First-principles data

- VO2(R), (100) surface, 6.8 Å slab: DFT (PBEsol) average distance from each atom to its closest neighbor 1.824 Å, film thickness t from the outermost nuclear positions 6.474 Å, separation of the closest pair of atoms 1.773 Å
- (110) W2MoSi6 surface in I4/mmm, 6.8 Å slab: DFT (PBEsol) average distance from each atom to its closest neighbor 2.538 Å, film thickness t from the outermost nuclear positions 4.623 Å, separation of the closest pair of atoms 2.503 Å
- BaSr in Cmmm, (010) surface, 6.7 Å film: DFT (PBEsol) average distance from each atom to its closest neighbor 4.004 Å, film thickness t from the outermost nuclear positions 3.324 Å, separation of the closest pair of atoms 3.910 Å
- (110) Li2AgGe surface in Fm-3m, 4.4 Å slab: DFT (PBEsol) average distance from each atom to its closest neighbor 2.658 Å, film thickness t from the outermost nuclear positions 3.051 Å, separation of the closest pair of atoms 2.625 Å